DFT results

a single Cr adatom on bare TaC(100)
functional: r2SCAN+rVV10
remark: this method missed its lab check on barriers
E_a for hopping along the fast-diffusion direction: 0.299 eV

amorphous HfO2 with an unpassivated surface, etch step *HfF + HF(g) → *HfF-F + H (on 1 O), where F is shared with Hf (HF splitting its H-F bond; once the site has reacted with 1 HF), 1.19 nm² cell
functional: rev-vdW-DF2//r2SCAN+rVV10
remark: not checked against measurements; one patch of a glass that a learned potential made
activation energy from the adsorbed state: 0.40 eV
transition state energy with respect to the separated reactants: -0.09 eV
energy barrier for the back reaction: 0.22 eV

Ru(0001), with a full layer of H in fcc hollows, C atom (bonded to 3 H and C; one of 6 alike) of intact adsorbed SiH2(NHtBu)2, coverage 0.63 per nm²
functional: r2SCAN ΔSCF on r2SCAN+rVV10 geometries
remark: its lab check passed, but had no case like this; at best metastable, as a reacted form is lower; the hole is probably overscreened in this small cell; a charge-transfer final state, so the main line may lie higher
BE(C 1s) relative to the Fermi edge with single-line experimental calibration: 284.87 eV

In-Zn-O in the amorphous phase (In:Zn at. ratio 1:5), O atom (bonded to 1 In and 2 Zn; 2.16 Å from the defect) at an O vacancy (charge +2; the missing O was bonded to 1 In and 3 Zn; nearest metals Zn at 2.0 Å, Zn at 2.2 Å, Zn at 2.5 Å, In at 2.6 Å and In at 3.3 Å)
functional: r2SCAN meta-GGA
remark: such values missed their lab check; a learned potential made the glass
oxygen-17 quadrupolar coupling C_Q: 5.35 MHz
asymmetry η_Q of the quadrupole coupling tensor: 0.25

reduced-density amorphous InGaZnO4 (ρ = 5.53 g cm⁻³), Zn atom (neighbours O at 1.87, 1.92 and 1.98 Å; nearest metal In at 2.68 Å; 2.61 Å from the defect) at an O vacancy holding one H (charge 0; as H on metal; the missing O was bonded to 2 In, 1 Ga and 1 Zn; nearest metals Ga at 1.8 Å, In at 2.0 Å, In at 2.5 Å, Zn at 2.6 Å and In at 3.2 Å)
functional: r2SCAN meta-GGA
remark: not checked against measurements; a learned potential made the glass; the isotropic part lacks core polarization; this form is never the stable one in HSE06
⁶⁷Zn Fermi contact coupling constant: 80.0 MHz
⁶⁷Zn hyperfine principal value (smallest in magnitude): 68.0 MHz
principal ⁶⁷Zn hyperfine coupling constant of intermediate magnitude: 73.0 MHz
largest-magnitude principal value of the ⁶⁷Zn hyperfine tensor: 100 MHz

amorphous CaMgSi2O6, one Ar atom, at one cell's bottleneck, in a ring of 1 Ca, 2 Mg, 3 Si and 6 O atoms, centred 1.53 Å from the nearest atom of the undisturbed glass, closest contact Ar to O 2.50 Å
functional: r2SCAN on r2SCAN+rVV10 geometries
remark: not checked against measurements; a learned potential made the glass; bonds of the glass change
permeation activation energy E_P (maximum along the most favorable pathway through the glass, measured from the free gas): 3.65 eV
diffusion energy barrier ΔE_diff (top of the easiest pathway through the glass, with the lowest-energy site as zero): 2.73 eV

β-ZrF4(100) surface, ligand transfer F* + Al(CH3)2(OCH3) → OCH3* + AlF(CH3)2, which hands OCH3 to a top Zr atom (originally bonded to 6 F), 1.54 nm² cell
functional: HSE06-D3(BJ)//r2SCAN+rVV10
remark: r2SCAN+rVV10 missed its lab check on barriers; a higher saddle may lie on the way; a lower path may exist; a more strongly bound state lies off this path
E_a,overall (largest rise from any state to a later one, incl. desorption): 1.76 eV

monoclinic Ga2O3, indium on the gallium site adjacent to lithium on the gallium site, charge -1, spin 1/2, on the Ga site with 4 O at a mean 1.84 Å and the Ga site with 6 O at a mean 2.00 Å, about C1 symmetry, nucleus: Ga with 6 O at 1.92 to 2.07 Å, 1.98 Å from the atom with the most spin
functional: DD-PBE0 on HSE06 geometries
remark: the sign means little, as η is near 1
⁶⁹Ga quadrupolar coupling constant C_Q: -5.12 MHz

In-Ga-O in the amorphous phase (In:Ga at. ratio 2:1), In atom (with a share of the trapped electrons; neighbours O at 2.20, 2.22, 2.27, 2.30 and 2.44 Å; nearest metal Ga at 2.93 Å; 2.07 Å from the defect) at an O vacancy (charge 0; the missing O was bonded to 1 In and 2 Ga; nearest metals Ga at 1.5 Å, In at 2.1 Å, Ga at 2.1 Å, In at 3.0 Å and In at 3.5 Å)
functional: HSE06 ΔSCF on r2SCAN geometries
remark: not checked against measurements; a learned potential made the glass
XPS chemical shift ΔE_b of the In 3d level relative to its mean in the defect-free film: 0.03 eV

AlSb, potassium on the aluminum site, with the pure elements as reservoirs
functional: HSE06 hybrid DFT
remark: not checked against measurements
formation energy (E_F = E_g/2): 2.57 eV
favoured charge state with the Fermi energy at the middle of the band gap: -1 e
formation energy in the -1 charge state with the Fermi level at the valence band maximum: 3.45 eV
formation energy in the -2 charge state with the Fermi level at the valence band maximum: 4.40 eV

TaSi2 (space group P6222, no. 180), migration of the osmium interstitial
functional: RPBE on r2SCAN geometries
remark: not checked against measurements
migration energy along [001]: 2.08 eV
3D migration barrier: 2.18 eV
solution energy at the highest saddle point, relative to bulk Os: 5.27 eV

homogeneous gas-phase protolytic reaction between Ti(CH3)Cl3 and H2O2 producing Ti(OOH)Cl3 and CH4
functional: PBE0-D3(BJ)//ωB97X-D3(BJ)
remark: the same calculation in ωB97M-V missed its lab check on activation energies
H(TS) − H(separated reactants) at 298 K on the singlet (S = 0) surface: 22.5 kJ/mol

amorphous SiO2 on amorphous InGaZnO4 (model 2), Si atom (bonded to 1 H at 1.48 Å and 3 O at 1.62 to 1.64 Å; bonded to the added H; 0.8 Å into the amorphous SiO2 from the interface) at an O vacancy with added H (charge +1; 0.1 Å into the amorphous SiO2 from the interface) in a stack
functional: PBEsol ΔSCF on HSE06 geometries
remark: atoms' shifts narrowly missed their lab check; one small model of the interface; includes a wider rearrangement of the stack; the frozen core made Si's shifts 12% too large in test molecules
Si 2p BE shift vs. the same atom without the defect: -0.11 eV
contribution of initial-state effects to the silicon 2p XPS shift compared with the same atom without the defect: -0.11 eV
Si 2p chemical shift due to final-state effects, relative to the same atom in the defect-free system: 0.00 eV

Si(100)-(2×1), with one NH2 and one H on each dimer, and every NH2 on the same side of the row, etch step (*Si)2(*SiH)Si(NH2) + HBr(g) → (*Si)2(*SiH)SiBr + NH3(g) (HBr replacing NH2), 1.18 nm² cell
functional: transition-state theory on HSE06-D3(BJ)//r2SCAN+rVV10
remark: r2SCAN+rVV10 missed its lab check on barriers; a higher saddle may lie on the way; a lower path may exist; the saddle covers only a later part of the step
decadic logarithm of the barrier-crossing rate constant in s⁻¹ from the adsorbed state at 25 °C: 5.1
decadic logarithm of the barrier-crossing rate constant in s⁻¹ from the adsorbed state at 250 °C: 8.8
decadic logarithm of the barrier-crossing rate constant in s⁻¹ from the adsorbed state at 600 °C: 10.8

atomic N adsorbed on Al/Sc-terminated Al3Sc(111) precovered with 12.1 N per nm², 1.16 nm² cell
functional: optB88-vdW//rev-vdW-DF2
remark: the same calculation in rev-vdW-DF2 missed its lab check on clean surfaces; the surface itself rearranges; the layer rearranges into a lower form than its reference; the layer has a lower arrangement that the search missed; may include a further rebuilding of the surface
formation energy ΔE_f with respect to gaseous NH3 and H2: -1.85 eV
E_ads − E_ads(clean surface), positive if weaker: -1.29 eV

monoclinic ZrO2 (space group P21/c), La on Zr's site next to interstitial H, charge +1, spin 1/2, about C1 symmetry, nucleus: Zr with 7 O at 2.03 to 2.45 Å, 2.06 Å from the atom with the most spin
functional: r2SCAN on HSE06 geometries
remark: a lower, rearranged state exists; the isotropic part lacks core polarization; in a test radical the isotropic part was over 25% off the all-electron value
b(⁹¹Zr) (axial hf coupling, A∥ = a + 2b): 0.74 MHz

pristine wurtzite ZnO(10-10), surface Zn atom (bonded to 2 O, and to 2 F of the adsorbate; 0.2 Å above the adsorbate-free surface's top heavy atom) beside intact adsorbed MoF6, coverage 0.75 per nm²
functional: r2SCAN ΔSCF on r2SCAN+rVV10 geometries
remark: its lab check passed, but had no case like this; its calibration, in a metal, may not carry over; at best metastable, as a reacted form is lower; a bond of the surface opens
Zn 2p3/2 BE (vs. E_vac of the adsorbate-free surface, one-point calibration to experiment): 1027.10 eV

Ga7AlAs8 (space group F-43m), Se on As's site, an ordered alloy, on the 16e site with 1 Al + 3 Ga neighbours at a mean 2.45 Å
functional: r2SCAN with HSE06 band edges + a hydrogenic model with r2SCAN's band mass
remark: spin-orbit coupling matters here, and is left out; this method missed its lab check
(+/0) donor level above the valence band: 1.48 eV
(+/0) donor level below the conduction band: 0.01 eV

the reaction Ni(PF3)4(g) → Ni(s) + 4 PF3(g)
functional: r2SCAN+rVV10//rev-vdW-DF2
remark: this method missed its lab check, putting depositions too far uphill
ΔG_rxn (200 °C, each gas at 1 bar): 0.08 eV
ΔG_rxn (300 °C, each gas at 1 bar): -0.40 eV
ΔG_rxn (400 °C, each gas at 1 bar): -0.87 eV

chlorinated α-Al2O3(0001) (5.1 terminal Cl/nm², 5.1 bridging OH/nm²), surface Al atom (bonded to 3 O, and to N of the adsorbate; 2.2 Å below the adsorbate-free surface's top heavy atom) beside the adsorbed product of the step O-H* + Zr(NMe2)4 → O-Zr(NMe2)3* + HNMe2, coverage 0.73 per nm²
functional: r2SCAN+rVV10
remark: the product may have lower forms
shortest Al–O bond: 1.72 angstrom
Al-O bond length (max): 1.83 angstrom
bond length between surface Al and adsorbate N: 1.88 angstrom

H_i in a-In-Sn-Zn-O (In:Sn:Zn = 1:1:1), 150-atom sample no. 4, Fermi level at the conduction band minimum, against ½H2
functional: DD-PBE0
remark: a learned potential made the glass; not checked against measurements
lowest defect formation energy over all sites, charge state +1: -1.15 eV
minimum E_form over sites (q = -1, non-hydride structures omitted at q = -1): 0.81 eV
formation energy of the charge -1 defect at its most stable site as an OH group with two electrons trapped alongside: -0.18 eV

β-Si3N4(10-10) slab capped with 4.5 NH2/nm² and 4.5 NH/nm², etch step (*N)3Si(NH2) + HF(g) + HF(g) → (*N)3SiF + HF(g) + NH3(g) (HF replacing NH2, with a second HF as the proton's relay), 1.32 nm² cell
functional: rev-vdW-DF2//r2SCAN+rVV10
remark: not checked against measurements
ΔE_rxn with reactants and products at infinite separation: -1.04 eV
E(adsorbed products) − E(separated reactants): -1.80 eV
ΔE_des for removal of both gas-phase products: 0.77 eV

HfZrO4 (space group Pc), F on O's site next to Ti on Hf's site, polar orthorhombic phase, Hf and Zr in alternate (001) planes, charge 0, spin 1/2, on the O site with 2 Hf and 1 Zr at a mean 2.11 Å, about C1 symmetry, nucleus: Ti with 6 O at 2.02 to 2.43 Å and 1 F at 2.15 Å, part of the defect and with the most spin
functional: PBEsol on HSE06 geometries
spin density integrated over the atom's Voronoi cell: 0.828 electrons

antipolar orthorhombic (Pbca) HfO2 with La on 6.25% of the cation sites and compensating vacancies on 1.56% of the O sites, clamped to the polar phase's (001) plane at +3% biaxial strain, in its own lowest orientation, one quasi-random Hf30La2O63 cell
functional: DFT-LDA
remark: not checked against measurements
shortest lattice parameter of the pseudocubic cell: 4.859 angstrom
b_pc (a_pc ≤ b_pc ≤ c_pc): 5.153 angstrom
longest pseudocubic lattice parameter: 5.368 angstrom

free-standing (001) slab of polar orthorhombic (Pca21) Hf0.5Zr0.5O2 with 6 cation layers, polar axis c, Hf and Zr in alternate planes, 1×2 cell, with 2 × (OH⁻ added on the positive face and H⁺ added on the negative face), doped with 1 Ce for Hf per 53 Å² cell, dopants in the outermost cation layer at the polarization's positive face
functional: PBEsol on r2SCAN+rVV10 geometries
remark: not checked against measurements
dopant solution energy per Ce atom, fluorite CeO2 consumed and monoclinic HfO2 released: -0.221 eV per Ce

cubic Sc2O3 (space group Ia-3), Si on O's site
functional: DD-RSH-CAM
shortest Si–O separation, defect charge +6: 1.60 angstrom
Δr(Si) from the lattice site, q = +6: 2.69 angstrom
shortest Si–O separation, defect charge +4: 1.64 angstrom
Δr(Si) from the lattice site, q = +4: 2.14 angstrom
shortest Si–O separation, defect charge +3: 1.64 angstrom
Δr(Si) from the lattice site, q = +3: 2.22 angstrom

stibnite Sb2S3 (space group Pnma, no. 62), arsenic interstitial defect
functional: DD-RSH-CAM
remark: a lower state may be missing; this method missed its lab check
lowest stable charge state q: -3 e

reaction in which Br2 in water oxidizes the aluminum–phosphorus bond of the AlP model cluster AlCl2(H2O)-PH2, 3 further explicit waters, etchant at 1 mol/L, multistep oxidation
functional: r2SCAN-D4/SMD//B3LYP-D4
remark: this method missed its lab check; no saddle was found, so a constrained structure stands in for it; includes the metal's uptake of water; the metal may hold too few waters
Gibbs energy of TS-1 relative to the free reactants, P-Br forms and Br-Br breaks, at 25 °C: -3.8 kJ/mol

hydroxylated (101) face of α-cristobalite SiO2 with 4.9 OH nm⁻² present as single silanols, band of the Hf-O stretch of OH bonded to Hf and Ti (mixed with the Hf-O stretch of O bonded to Hf and Ti; skeletal bend at Ti bonded to three Cl and two O; one mode per cell) at the reacting site after the step Hf-O-H* + TiCl4 → Hf-O-TiCl3* + HCl (earlier: HfCl4 binds at O-H and loses Cl as HCl, then H2O replaces the grafted group's Cl with OH, releasing HCl (three times)), 1.6 nm² cell
functional: r2SCAN+rVV10
remark: the product may have lower forms
mean length of the bonds involved in the stretch: 2.038 angstrom
Cartesian force constant of the bonded pair projected onto the bond axis: 12.7 eV/Å²
contribution of the assigned motion to the band: 32 %

AlN, silver on the aluminum site, charge +1, 3 unpaired electrons, no free-carrier scattering, averaged over directions
functional: r2SCAN + T-matrix and Boltzmann transport
remark: this method missed its lab check on dopants that give free carriers; the defect's scattering is probably a little low; leaves out scattering by the defect's spin or reorientation
number density of defects degrading the 300 K lattice thermal conductivity by 10%: 2.1e+18 cm^-3
number density of defects degrading the 300 K lattice thermal conductivity by 50%: 4.4e+19 cm^-3

amorphous SiO_x (x = 1.75) in a supercell of composition Si40O70, one HF molecule, at one cell's lowest site, centred 2.57 Å from the nearest atom of the undisturbed glass, closest contact H to O 1.64 Å, at rest
functional: r2SCAN+rVV10
remark: the glass is a bond-switching model
highest harmonic frequency of the guest (host atoms fixed): 3390 cm^-1
rigid-host harmonic frequency ω of guest mode 2 (in descending order of frequency): 810 cm^-1
harmonic vibrational frequency of the guest's 3rd highest mode with the glass atoms frozen: 700 cm^-1
rigid-host harmonic frequency ω of guest mode 4 (in descending order of frequency): 230 cm^-1
rigid-host harmonic frequency ω of guest mode 5 (in descending order of frequency): 150 cm^-1
rigid-host harmonic frequency ω of guest mode 6 (in descending order of frequency): 100 cm^-1

an adlayer of atomic Si on Al/Cu-terminated θ-CuAl2(101), 1.41 nm² cell
functional: rev-vdW-DF2
Φ(θ = 0.7 nm⁻²): 4.56 eV
adsorbate Bader charge, averaged over the adlayer, at 0.7 adsorbates/nm²: -1.30 e
Φ(θ = 4.3 nm⁻²): 4.41 eV
adsorbate Bader charge, averaged over the adlayer, at 4.3 adsorbates/nm²: -1.41 e